Crystal	Space group	System	Functional	Result
monoclinic TlV(SO₄)₂	C2/m, #12	-	DFT (r2SCAN)	volume per atom 14.5 Å³ per atom
CaTa2O6	P-31m	-	hybrid DFT (HSE06)	computed Eg^dir 5.87 eV
tetragonal MnCo₂Pt	P4/mmm, #123	-	DFT (r2SCAN)	crystallographic density Dx 11.64 g/cc; atomization energy per atom 4.80 eV per atom; DOS at the Fermi level 0.561 per eV per atom
rhombohedral AgMnF₄	R3̄, #148	-	DFT (PBE)	maximum local magnetic moment 3.13 μB; saturation magnetization 0.50 T; energetic preference for ferromagnetism over the lowest-lying alternative ordering 8 meV per magnetic atom
tetragonal RbBiFe₂O₅	P4/mmm, #123	-	r2SCAN+U	volume per atom 13.3 Å³ per atom
V2W15P3	Amm2	no spin	DFT (r2SCAN)	crystallographic density Dx 16.08 g/cc; atomization energy per atom 7.15 eV per atom; DOS at the Fermi level 0.45 per eV per atom
NaTl-type LiAl	-	-	DFT (PBE)	incompressibility 48 GPa
tetragonal Hg₂SiTe₄	I4̄2m, #121	-	r2SCAN+rVV10	volume per atom 32.9 Å³ per atom